Computed values

WF6 on non-crystalline SiO2 with 4.1 F per nm², molecular adsorption, coverage 0.69 nm⁻² | r2SCAN+rVV10 (remark: one small patch, and a learned potential made the glass; the surface is metastable, as it has a lower form) | Bader charge on the adsorbate (net, positive for electron loss) -0.02 e | ΔE_vac on adsorption -0.07 eV
aluminum(III) oxide (R-3c, No. 167), γ-line for a rigid shift of 1/3[2-1-10] on the (01-12) plane, interplanar spacing 1.35 Å at the slip plane | LDA on r2SCAN geometries (remark: not checked against measurements; a relaxation didn't converge; the crystal came apart on this path, so it's no barrier to slip) | γ_us (normal relaxation only) 4798 mJ/m²
benzotriazole adsorbed on Mo(110), with half a layer of O in threefold hollows (2×1), molecular adsorption, coverage 0.89 nm⁻² | vdW-DF2 (remark: not checked against measurements) | electronic adsorption energy ΔE_ads, exothermic negative -1.39 eV
tetragonal (P42/nmc) ZrO2 with La on 6.25% of the cation sites and compensating vacancies on 1.56% of the O sites, clamped to the polar phase's (111) plane at 0% biaxial strain, in its own lowest orientation, one quasi-random Zr30La2O63 cell | r2SCAN+rVV10 | mean La charge state from Bader partitioning, positive for electron loss 2.15 e | mean Zr charge state from Bader partitioning, positive for electron loss 2.69 e | mean O charge state from Bader partitioning, positive for electron loss -1.35 e
fragmentation of a free V(NH2) molecule into V⁺ + NH2⁻ by inelastic electron scattering | r2SCAN-D4//ωB97X-D3(BJ) (remark: not checked against measurements) | thermodynamic energy threshold E_thr at 0 K 9.80 eV
clean GaAs(110) surface, Cl atom (bonded to Ga of the surface) of reacted SiCl4 (split into Cl3Si (on As) and Cl (on Ga)), coverage 0.74 × 10¹⁴ cm⁻² | r2SCAN on r2SCAN+rVV10 geometries (remark: other products may be lower) | Bader charge on Cl in the ground state -0.61 e | Bader charge of Cl with the core hole (hole charge included) 0.06 e | Bader electrons gained by the adsorbate upon core-hole creation (overestimates the charge transfer) 0.25
an isolated pair of neutral Ge and Cd atoms, lowest electronic state found, spin-unrestricted | scalar-relativistic Hartree-Fock (remark: the basis may hold a barely bound electron too tightly; unlike r2SCAN's) | N_α − N_β at R = 0.35 Å 2
bare tetragonal W2N(001), of the β-Mo2N type, MoO2Cl2 adsorbed, surface cell area 1.46 nm² | r2SCAN+rVV10 (remark: the slab has a lower form) | shortest oxygen–tungsten distance, from the molecule to the surface 1.94 Å | shortest chlorine–tungsten distance, from the molecule to the surface 2.45 Å | maximum Mo-Cl bond elongation upon adsorption 12 % | net Bader charge on the adsorbed molecule -1.81 e
non-crystalline In–Ga–Zn oxide with [In]:[Ga]:[Zn] = 2:1:1, O atom (bonded to 1 In, 1 Ga and 2 Zn; to 1 In, 1 Ga and 1 Zn without the defect; 3.30 Å from the defect) at interstitial H (charge +1; as a hydroxyl; nearest metals Zn at 2.5 Å, Ga at 2.5 Å, In at 2.6 Å, Ga at 2.7 Å and In at 2.8 Å) | r²SCAN (remark: not checked against measurements; a learned potential made the glass; without the cell's charged background, about 0.2 eV higher per unit of positive charge; with the core hole its sign may differ) | O 1s binding energy shift without final-state effects, relative to the O average in the defect-free film 0.09 eV | O 1s binding energy shift without final-state effects, relative to the same atom in the absence of the defect 0.21 eV
β-trisilicon tetranitride, silicon-site germanium complexed with the nitrogen vacancy (Ge_Si–V_N), N site with 3 Si ligands, mean bond length 1.73 Å, net spin moment 0 μB when the charge is +1 and 1 μB when it is 0, metastable geometry at charge +1 | DD-r2SCAN + one-dimensional multiphonon theory with HSE06 coupling (remark: from an extrapolated curve; other routes probably dominate; depends on where the coupling is taken; such values missed their lab check badly, and real capture can be far faster) | electron capture cross section by direct multiphonon emission at room temperature for the defect in charge state +1 1.2e-24 cm²
the third transition state in the aqueous cleavage of the Si-O bond of Si(OSiH3)2F-OSiH3 (a cluster model of SiO2) by H2O2 (keeping its O-O bond), 3 further explicit waters, etchant at 1 mol/L, associative path; at this point: Si-O breaks | ωB97M-V/SMD//B3LYP-D4 | Wiberg bond index of the Si–O bond to the leaving group 0.18 | IAO atomic charge at the Si centre 1.95 e | IAO atomic charge on the departing O atom -0.87 e
wurtzite GaN with Zn on 8.33% of the cation sites and Zr on 8.33% of the cation sites, stress-free, one quasi-random Ga40Zn4Zr4N48 cell | r2SCAN+rVV10 | crystal density 6.051 g/cm3 | ω_eff,⊥ of the polar phonons (⊥ c) 535 1/cm | effective polar phonon frequency for E ∥ c 466 1/cm
charge-compensated wurtzite AlN with 2.08% of the cation sites and 2.08% of the N sites vacant, monodomain state, Al47N47 cell at its equilibrium lattice parameters | HSE | elastic constant C11 371 GPa | elastic constant C12 135 GPa | elastic constant C13 104 GPa | elastic constant C33 339 GPa | elastic constant C44 113 GPa
O vacancy with added 2 F near the interface of SiO2 on the polar faces of 4H-SiC, in a-SiO2 0.9 Å from interface 1, the Si-face 4H-SiC(0001)/a-SiO2 interface | HSE (remark: one site in one model; not checked against measurements) | total detachment energy of 2 F to free atoms at unchanged charge state 0 9.15 eV | binding energy (positive if bound) relative to 2 free F atoms (Fermi level at the VBM of 4H-SiC) 8.46 eV | binding energy (positive if bound) relative to 2 free F atoms (Fermi level at mid-gap of 4H-SiC) 9.15 eV | binding energy (positive if bound) relative to 2 free F atoms (Fermi level at the CBM of 4H-SiC) 9.15 eV
amorphous InGaZnO4 cooled from the melt at 270 K/ps, O vacancy holding one H (charge 0; as H on metal; the missing O was bonded to 2 In and 1 Ga; nearest metals Ga at 1.7 Å, In at 2.3 Å, In at 3.3 Å, Ga at 3.5 Å and Zn at 3.7 Å) | HSE (remark: not checked against measurements; a learned potential made the glass) | ΔE vs. the mean of the q+1 and q−1 charge states (state q never stable if ΔE > 0) 1.26 eV
germanium, sodium interstitial defect (Na_i), charge state +1, free-carrier scattering neglected | HSE06 (partly with r2SCAN force constants) + T-matrix and Boltzmann transport (remark: the same calculation in r2SCAN missed its lab check on dopants that give free carriers) | threshold defect concentration (10% decrease in lattice thermal conductivity κ_lat, 300 K) 3e+19 per cm³ | threshold defect concentration (50% decrease in lattice thermal conductivity κ_lat, 300 K) 7.7e+20 per cm³